DFT results

When orthorhombic CsRbCdSnTe4 (space group I222) is calculated with PET-MAD-S 1.6+D3(BJ) (machine-learned potential), the energy of mixing from Rb2CdSnTe4 and Cs2CdSnTe4 in the I-42m structure is 3.824 meV/atom.